Within PET-OMAD-S (machine-learned potential), orthorhombic TaSiP2 (space group Amm2) is found to have a ΔHf of -0.44 eV per atom. triclinic Sc4Te7Se (space group P1) was studied in r2SCAN, where its ΔHf equals -1.21 eV per atom.